Computed values

Task: estimate the r²SCAN-D4//ωB97X-D3(BJ) result for the gas-phase addition Ta((CH3)3CN)(N(CH3)2)3 + SiH2Cl2 -> Ta(SiH2ClNC(CH3)3)(N(CH3)2)3Cl (remark: not checked against measurements).
Answer: H(TS) − ΣH(isolated starting reactants) at 298 K for step 1 of 2 on the singlet path -2.8 kJ mol⁻¹

Task: estimate the r2SCAN meta-GGA result for an O atom (bonded to 3 In and 1 Zn at 2.10 to 2.20 Å) in amorphous In-Zn oxide (In:Zn = 2:1) (defect-free, quenched sample 6) (remark: such values missed their lab check; a learned potential made the glass).
Answer: C_Q(¹⁷O) -2.14 MHz and η_Q 0.47

Task: estimate the r2SCAN meta-GGA result for a Ga atom (bonded to 4 O; 2.44 Å from the defect) at an O vacancy with one H 2.1 Å away (charge +1; as H on metal; the missing O was bonded to 3 Ga; the metals nearest to the vacant site are Ga at 1.9 Å, Ga at 2.2 Å, Ga at 2.4 Å, Zn at 2.6 Å and Zn at 2.7 Å) in a-Ga-Zn-O (cation ratio Ga:Zn = 1:2) (remark: such values missed their lab check; a learned potential made the glass; the sign means little, as η is near 1).
Answer: C_Q (e²qQ/h) of ⁷¹Ga 27.1 MHz and η_Q 0.95

Task: estimate the r2SCAN meta-GGA result for Ru replacing Ti at the (113) twin boundary in C54-phase TiSi2 (in place of one titanium atom 0.5 Å off the boundary plane, one impurity atom per 0.72 nm², indexed with a < b < c) (remark: not checked against measurements).
Answer: solute segregation energy, referenced to a substitutional site in bulk TiSi2 (negative values favour segregation) 0.09 eV

Q: What does r²SCAN on HSE06 geometries give for a Ta_Hf-Y_Hf pair in polar orthorhombic HfO2 (Pca2_1) (charge +1, spin 1/2, about C1 symmetry, nucleus: Hf with 7 O at 2.08 to 2.25 Å, 2.11 Å from the atom with the most spin) (remark: the electron may be partly the host's own; the isotropic part lacks core polarization)?
A: The isotropic hyperfine coupling constant of ¹⁷⁷Hf is -18.2 MHz and the ¹⁷⁷Hf dipolar HFC A_dip (A∥ = A_iso + 2A_dip) is -0.56 MHz.

Task: estimate the LDA + Kubo-Greenwood on PBEsol geometries result for vacancies created by randomly removing Si atoms in TiSi (Pnma) (6.2 defects per 100 total sites or 12% of Si sites, initial moments parallel, no phonons, isotropic average, spin-up and spin-down conductivities summed) (remark: spin mixing could raise it; may be somewhat high, as the method gives the perfect crystal a resistivity too; the host has few or slow carriers, so it may be off severalfold; relaxed without spin).
Answer: residual resistivity ρ_0 157 micro-ohm cm and specific residual resistivity of the defects ρ_0/c 25 μΩ cm per % of sites

Q: What does rev-vdW-DF2//r²SCAN+rVV10 give for the reaction SiCl3* + H* → SiCl2* + HCl(g) (elimination from an adsorbed fragment; the group's Cl leaves with the other site's H, and its Si atom bonds to that site) at the two atoms of one dimer (Ge-SiCl3 and Ge-H) on otherwise H-covered Ge(001) with a (2×1) reconstruction (2.56 nm² surface cell) (remark: not checked against measurements)?
A: The E_rxn to fully separated products is 1.94 eV, the reaction energy to the adsorbed products, before desorption is 1.70 eV and the desorption energy of the gaseous product is 0.24 eV.

Q: What does harmonic transition-state theory on optB88-vdW//rev-vdW-DF2 give for CH3NCHCCH2* → CH2CCHNCH2* + H* on θ-CuAl2(101) (Al/Cu-terminated) (remark: the same calculation in rev-vdW-DF2 missed its lab check on barriers)?
A: The log10 of the forward rate constant in s⁻¹ at 200 °C is -0.6, the log10 of the forward rate constant in s⁻¹ at 300 °C is 1.7, the log10 of the forward rate constant in s⁻¹ at 400 °C is 3.3 and the lg(k_rev/s⁻¹) at 300 °C, site-normalised, unit coverages is 7.5.

Q: What does r²SCAN+rVV10//rev-vdW-DF2 give for the bond-breaking step CH3CH2I* → CH2CH2I* + hydrogen adatom on molybdenum (110) with a preadsorbed CH2CHCHCH2 density of 1.8 nm⁻² (surface cell area 1.12 nm²) (remark: the same calculation in rev-vdW-DF2 missed its lab check on clean surfaces' barriers; an adsorbed state may be short-lived; the layer has a lower arrangement that the search missed; the saddle is mainly another motion than the bond's breaking; further bonds break past the saddle)?
A: The activation barrier for the back reaction starting from separately adsorbed products is 0.78 eV.

Q: What does ωB97X-D3(BJ) give for the product complex of the gas-phase ligand exchange MgCp2 + AlCl3 → MgCpCl + AlCpCl2 (multiplicity: singlet)?
A: The Al–C distance (bond formed in the reaction) is 2.21 Å and the MBO of the Al–C bond that forms in the reaction is 2.29.

Q: What does r²SCAN-D4/SMD//B3LYP-D4 give for the Ti–O bond-breaking reaction with two HF in aqueous etching of TiO2, modeled by the Ti(OH)3-OTi(OH)3 cluster (pathway with the new ligand coordinating to the metal first, 3 additional explicit waters, preformed etchant complex at 1 mol/L) (remark: this method missed its lab check; the metal has fewer neighbors than in many solids, so may react far more easily than its film; the metal may hold too few waters; ωB97M-V's barriers on metals are below measured ones; forms with a further bridge, which can be much lower, were left out)?
A: The ΔG‡ at 25 °C (maximum rise in G from the reactants or any prior minimum) is 54.1 kJ mol⁻¹ and the decadic logarithm of the Eyring–Polanyi rate per bond in s⁻¹ at 25 °C with the pre-formed etchant complex at 1 mol dm⁻³ is 3.3.

Q: What does r²SCAN+rVV10 give for the band of the bend of OH bonded to Si (4 modes per cell) at the reacting site after the step O-H* + SiMe3(NMe2) → O-SiMe3* + HNMe2 on Si(111), with one OH on each top Si atom (1.2 nm² cell) (remark: not checked against measurements; an idealized termination; the product may have lower forms)?
A: The IR band intensity per simulation cell (electric field along the surface normal) is 90 km/mol.

Task: estimate the DFT (PBEsol) result for one Ni adatom on the Al(111) surface biaxially compressed by 1.5% (remark: not checked against measurements).
Answer: E_d (hopping, easiest direction) 0.083 eV and E_exch, barrier for swapping with a top-layer atom 0.492 eV

Task: estimate the r²SCAN+rVV10 result for a ferroelectric Pca2_1 HfO2(001) film sandwiched between Mo(110) electrodes under short-circuit conditions (8 cation planes thick, bcc Mo strained to fit the film, abrupt single-domain model, polarization counted from cubic fluorite, with 1/2 H added for each outermost cation at its top interface, polarized away from the top interface, planes counted from the interface that the polarization points away from) (remark: not checked against measurements).
Answer: LDOS at E_F (cation plane 7) 0.0073 per eV per cation and LDOS at E_F (cation plane 8) 0.18 per eV per cation

Task: estimate the RPBE//rev-vdW-DF2 result for SiH4* dissociation into SiH3* and H* on Si-terminated NbSi2(10-12) with 16.3 preadsorbed F atoms per nm² (surface cell area 1.53 nm²) (remark: the layer has a lower arrangement that the search missed; the surface itself rearranges; the layer rearranges into a higher form than its reference, and a lower one may exist; may include a further rebuilding of the surface; it binds differently on the clean surface).
Answer: transition-state energy relative to that on the clean surface, both referenced to the gas phase 2.47 eV

Task: estimate the transition-state theory on PBEsol with r²SCAN+rVV10's prefactor result for a single W adatom at a close-packed step of Ir(100) (remark: the same calculation in r2SCAN+rVV10 missed its lab check on barriers; the adatom is metastable, as it's lower once it enters or rearranges the surface).
Answer: Γ_hop per path for step descent at 25 °C 5.6e-26 s⁻¹, Γ_hop per path for step descent at 100 °C 2.1e-18 s⁻¹, Γ_hop per path for step descent at 250 °C 8.9e-10 s⁻¹ and Γ_hop per path for step descent at 400 °C 5.4e-05 s⁻¹

Q: What does ωB97M-V//ωB97X-D3(BJ) give for gaseous Mo(CH3N(CH3)NH)Br3 (remark: the singlet is spin-contaminated, so the true gap may be twice this)?
A: The energy of the singlet state with respect to the triplet state is 32.9 kJ mol⁻¹.

Task: estimate the B2GP-PLYP-D3(BJ)//ωB97X-D3(BJ) result for the gas-phase dissociative electron attachment e⁻ + NbF4(NEtMe) → NbF4 + NEtMe⁻ (remark: not checked against measurements).
Answer: thermodynamic energy threshold E_thr at 0 K 2.67 eV

Q: What does r2SCAN meta-GGA give for a V_O carrying 2 extra H atoms near the amorphous SiO2/orthorhombic Hf0.5Zr0.5O2(100) interface (orthorhombic Hf0.5Zr0.5O2 side, distance to interface 1 = 5.9 Å) (remark: one site in one model; one charge is only metastable; the same calculation in HSE06 missed its lab check)?
A: The E(-3/-4) − E_v, orthorhombic Hf0.5Zr0.5O2 is 4.68 eV.

Q: What does r²SCAN+rVV10 give for gadolinium-doped HfO2, antipolar orthorhombic phase (Pbca), 6.25% of cation sites doped, 1.56% of oxygen sites vacant as compensation (lattice-matched to the polar phase's (111) plane under +1% biaxial strain, own minimum-energy orientation, cation disorder from a single Hf30Gd2O63 SQS) (remark: not checked against measurements)?
A: The ΔE relative to the polar Pca2_1 film is -13.9 meV per formula unit.

Task: estimate the harmonic transition-state theory on RPBE//rev-vdW-DF2 result for the reaction Ru(CH2CHCHCH2)(CO)3* → Ru(CH2CHCHCH)(CO)3* + H* on Ru(0001) precovered with 10.1 H per nm² (1.59 nm² cell) (remark: a ligand is bound by another atom than usual; the search may have missed a lower arrangement of the layer; may be too fast, as any rise to the separated fragments isn't counted).
Answer: log10 of the forward rate constant in s⁻¹ at 200 °C 7.6, log10 of the forward rate constant in s⁻¹ at 300 °C 8.6 and log10 of the forward rate constant in s⁻¹ at 400 °C 9.3

Task: estimate the r2SCAN meta-GGA result for a Zn atom (bonded to 4 O at 1.96 to 2.05 Å) in amorphous In-Zn oxide (In:Zn = 1:2) (defect-free, quenched sample 5) (remark: such values missed their lab check; a learned potential made the glass).
Answer: zinc-67 quadrupolar coupling C_Q -17.1 MHz and η_Q 0.47

Q: What does PBEsol on r²SCAN geometries give for In_Zr substitutional defect in amorphous Ni50Zr50 (site average) (remark: the same calculation in r2SCAN missed its lab check; a learned potential made the glass; only 2 sites gave a value; sites were chosen for an easy hop of the host's atom)?
A: The vacancy-hop activation energy relative to Zr self-diffusion (migration barrier difference minus binding energy) is 0.06 eV.

Q: What does ωB97X-D3(BJ) give for the transition state of the gas-phase abstraction Ir(Me-amd)(CO)2 + NH2 → Ir(CH3NC(CH2)NCH3)(CO)2 + NH3 (doublet path; Me-amd: N,N'-dimethylacetamidinate)?
A: The magnitude of the imaginary vibrational frequency is 1817 1/cm, the net Hirshfeld charge on the first reactant moiety is 0.01 e and the net spin population on the first reactant fragment is 0.43.

Task: estimate the CCSD(T)//ωB97X-D3(BJ) result for gaseous CuCl(PF3) (name: chloro(trifluorophosphine)copper) (remark: not checked against measurements).
Answer: first vertical ionization energy 10.19 eV, IP_ad 10.24 eV, EA_v 0.20 eV, adiabatic electron affinity 0.83 eV and negative-ion vertical detachment energy 3.72 eV

Q: What does HSE06 on r²SCAN geometries give for an In atom (bonded to 5 O; to 6 O without the defect; 2.74 Å from the defect) at an O vacancy with one H 2.5 Å away (charge -1; as H on metal; the missing O was bonded to 4 In; the metals nearest to the vacant site are In at 1.9 Å, In at 2.0 Å, In at 2.5 Å, In at 2.7 Å and Ga at 3.6 Å) in low-density amorphous InGaZnO4 (5.53 g/cm³) (remark: such values missed their lab check, which had only other elements; a learned potential made the glass; metals trap two of the electrons, and in HSE06 such forms are almost never as stable as charge +1; includes a lasting rearrangement of the glass)?
A: The ¹¹⁵In quadrupole coupling C_Q (eQV_zz/h) is 234 MHz.

Task: estimate the RPBE result for a Ge dangling bond back-bonded to three Ge atoms near the HfO2/Ge(001) interface (0.6 Å into the Ge from interface 1, the upper (001) face of Ge against HfO2, total charge 0, reaction: Ge-H → H in one of that atom's back bonds) (remark: one path at one site in one model; the bonds that change differ from those named; not checked against measurements).
Answer: reverse activation energy 0.09 eV

Task: estimate the HSE06-D3//r²SCAN+rVV10 result for W(NtBu)2(NMe2)2 adsorbed on Si0.5Ge0.5(100), with OH on each dimer's Si and H on its Ge, on alternate sides of the row (non-dissociative adsorption, θ = 0.41 nm⁻²) (remark: not checked against measurements; one random arrangement of the alloy).
Answer: adsorption energy, negative when adsorption is favourable -1.05 eV

Task: estimate the optB88-vdW//rev-vdW-DF2 result for Al(CH3)2Cl* → Al(CH3)Cl* + CH3* on the (110) face of IrAl, Al/Ir-terminated, with 9.8 F nm⁻² preadsorbed (surface cell area 1.02 nm²) (remark: the same calculation in rev-vdW-DF2 missed its lab check on clean surfaces' barriers; the layer has a lower arrangement that the search missed; the barrier may be too high, as the path starts above the reactants' lowest state; the saddle has no imaginary mode on a rigid slab; the surface itself rearranges; the layer rearranges into a higher form than its reference, and a lower one may exist; the search may have missed a lower arrangement of the layer; may include a further rebuilding of the surface; an earlier saddle may be higher; the clean surface's value is doubtful; further bonds break past the saddle).
Answer: transition-state energy relative to that on the clean surface, both referenced to the gas phase -0.21 eV

Task: estimate the r²SCAN on HSE06 geometries result for N_B in h-BN (P6_3/mmc) (at the measured lattice, charge +1, spin 1/2, about D3h symmetry, nucleus: N with 3 B at 1.42 to 1.46 Å, 2.89 Å from the atom with the most spin, mean of 3 alike).
Answer: C_Q(¹⁴N) 0.13 MHz and spin-up minus spin-down electron count in the atom's Voronoi cell 0.026 electrons

Q: What does r2SCAN meta-GGA give for an O atom (bonded to 2 Ga and 1 Zn at 1.80 to 1.92 Å) in a-Ga-Zn-O (cation ratio Ga:Zn = 2:1) (pristine structure from quench run 5) (remark: such values missed their lab check; a learned potential made the glass)?
A: The C_Q(¹⁷O) is 4.55 MHz and the η_Q is 0.81.

Q: What does ωB97M-V/C-PCM//B3LYP-D4 give for the oxidative attack of H2SO5 in water on the Si–Si bond of SiH(OH)-Si at a (100)-type edge of the hydrogen-terminated Si10 cage model of silicon (microsolvated by 3 additional waters, 1 M etchant with its components preassociated, oxidation via a stepwise route) (remark: this method missed its lab check; the change with temperature is unreliable)?
A: The decadic logarithm of the Eyring–Polanyi rate per bond in s⁻¹ at 80 °C with the pre-formed etchant complex at 1 mol dm⁻³ is -6.3 and the decadic logarithm of the Eyring–Polanyi rate per bond in s⁻¹ at 130 °C with the pre-formed etchant complex at 1 mol dm⁻³ is -5.3.